When a free-standing (101) film of 5 cation layers cut from monoclinic (P21/c) Hf0.5Zr0.5O2 (Hf and Zr in alternate planes, bare) is calculated with PBEsol on r2SCAN+rVV10 geometries (remark: not checked against measurements), the surface energy σ (mean of both faces) is 1.67 J/m^2, the total energy relative to the bulk m-phase (P21/c) is 856.0 meV per cation and the absolute difference in E_vac between the top and bottom surfaces is 0.65 eV.

When a free-standing (010) film of 6 cation layers cut from antipolar orthorhombic (Pbca) HfO2 (indexed on a 10.0 × 5.2 × 5.0 Å cell, at +3% biaxial strain, bare) is calculated with PBEsol on r2SCAN+rVV10 geometries (remark: not checked against measurements), the surface energy σ (mean of both faces, relative to the equally strained crystal) is 1.46 J/m^2, the formation energy from unstrained monoclinic (P21/c) bulk is 522.4 meV per cation, the relative energy of the identically strained bulk counterpart (unstrained monoclinic P21/c bulk taken as zero) is 117.1 meV per cation and the absolute difference in E_vac between the top and bottom surfaces is 0.00 eV.

When a free-standing (010) film of 4 cation layers cut from non-polar orthorhombic (Pbcn) ZrO2 (indexed on a 5.0 × 5.6 × 5.2 Å cell, bare) is calculated with r2SCAN+rVV10 (remark: not checked against measurements; the Pbcn crystal isn't quite a minimum; it may have no barrier to the lower form; only metastable), the surface energy σ (mean of both faces) is 2.81 J/m^2, the total energy relative to the bulk m-phase (P21/c) is 1286.9 meV per cation, the excess energy over the most stable geometry identified for the same slab is 559 meV per cation and the absolute difference in E_vac between the top and bottom surfaces is 0.01 eV.

When a free-standing (101) film of 6 cation layers cut from rutile (P42/mnm) GeO2 (2×1 cell, with 1 NH3 taken up on each face per 46 Å² cell) is calculated with r2SCAN on r2SCAN+rVV10 geometries (remark: not checked against measurements), the surface energy σ (mean of both faces, relative to the crystal and free NH3 at 0 K) is 1.19 J/m^2, the E_rel (refs. bulk P42/mnm rutile and free NH₃, 0 K) is 287.2 meV per cation and the adsorption energy per NH₃ relative to the bare film (negative if favorable) is -1.733 eV.

When the NiSi₂ (223) surface (CaF₂ structure, non-reconstructed, cut off-axis from (111), complete Si–Ni–Si sandwich atop each terrace, step-edge termination with the next-to-lowest PBEsol energy midway between the Si-rich and Ni-rich limits, fewest neighbors on Si (5), 1 more Si per edge repeat than bulk and terraces account for) is calculated with RPBE on rescaled PBEsol geometries (remark: not checked against measurements), the surface energy σ (chemical potentials midway between the pure elements' limits) is 1.11 J/m^2.

We ran LDA on r2SCAN+rVV10 geometries on a free-standing brookite TiO₂(210) slab with 6 cation layers (indices in the a, b, c = 9.2, 5.4, 5.1 Å setting, adsorbate-free) (remark: not checked against measurements) and found that its surface energy σ (mean of both faces) is 0.98 J/m^2 and its absolute difference in E_vac between the top and bottom surfaces is 0.02 eV.

We ran r2SCAN+rVV10 on a free-standing β-Ga₂O₃ (2̄01) slab (C2/m phase) with 6 cation layers (indexed with a = 12.2 Å, b = 3.0 Å, c = 5.8 Å, clean slab biaxially strained by -2%) (remark: not checked against measurements) and found that its surface energy σ (mean of both faces, relative to the equally strained crystal) is 1.45 J/m^2, its energy relative to the bulk β (C2/m) phase without strain is 345.7 meV per cation, its energy of the equally strained crystal that it was cut from relative to the bulk β (C2/m) phase without strain is 21.3 meV per cation and its absolute difference in E_vac between the top and bottom surfaces is 0.00 eV.

When an unsupported MgO(110) film (NaCl structure, Fm-3m, 10 cation layers) (2×2 cell, with 2 × (O replaced by 2 F) on each face per 50 Å² cell) is calculated with r2SCAN on r2SCAN+rVV10 geometries (remark: not checked against measurements), the surface energy σ (mean of both faces, relative to the crystal and free HF and H2O at 0 K) is 0.06 J/m^2, the energy relative to the bulk rock salt (Fm-3m) phase and free HF and H2O at 0 K is 9.8 meV per cation, the reaction energy relative to the bare film per O replaced by 2 F, consuming HF and releasing H₂O (negative if favorable) is -3.799 eV and the absolute difference in E_vac between the top and bottom surfaces is 0.00 eV.

We ran r2SCAN+rVV10 on a freestanding corundum-type Al₂O₃ (α phase, R3̄c) nanosheet with (0001) faces and a thickness of 6 cation layers (indices in the a, b, c = 4.8, 4.8, 13.0 Å setting, adsorbate-free) (remark: not checked against measurements) and found that its surface energy σ (mean of both faces) is 2.15 J/m^2, its energy relative to the bulk α (corundum, R-3c) phase is 436.9 meV per cation and its absolute difference in E_vac between the top and bottom surfaces is 0.01 eV.

When a free-standing (110) film of 3 cation layers cut from cubic (fluorite, Fm-3m) CeO2 (bare) is calculated with PBEsol on r2SCAN+rVV10 geometries (remark: not checked against measurements), the surface energy σ (mean of both faces) is 1.23 J/m^2, the energy relative to the bulk cubic (fluorite, Fm-3m) phase is 1067.3 meV per cation and the absolute difference in E_vac between the top and bottom surfaces is 0.00 eV.

We ran RPBE//rev-vdW-DF2 on the PtSi (101) surface (Pnma) (outer planes as cut: Si/Pt2/Pt/Pt at depths of 0.0/0.2/1.7/1.8 Å, axes: 5.7 × 3.6 × 6.0 Å) (remark: not checked against measurements) and found that its surface energy σ (at mid-range chemical potentials) is 1.32 J/m^2.

We ran optB88-vdW//rev-vdW-DF2 on the Ni₂Si (012) surface (Pnma) (outer planes as cut: Si/Si/Ni/Ni at depths of 0.0/0.1/0.4/0.5 Å, axes: 5.0 × 3.7 × 7.0 Å) (remark: not checked against measurements) and found that its surface energy σ (at mid-range chemical potentials) is 1.99 J/m^2.

When the Al₃Sc (112) surface (L12 structure, unreconstructed, vicinal to (111), lowest-energy edge termination in PBEsol at midway chemical potentials, whose least coordinated atom is Sc with 7 neighbours, with 0.33 more Sc atoms per period than the crystal and its terraces would have) is calculated with LDA on rescaled PBEsol geometries (remark: not checked against measurements), the surface energy σ (chemical potentials midway between the pure elements' limits) is 1.64 J/m^2.